Simulation summary

| Compound | Space group | Functional | Average hole effective mass [m0] |
|---|---|---|---|
| trigonal GeO₈Se₂ | P-3 | r2SCAN+rVV10, averaged at 300 K | 5.32 |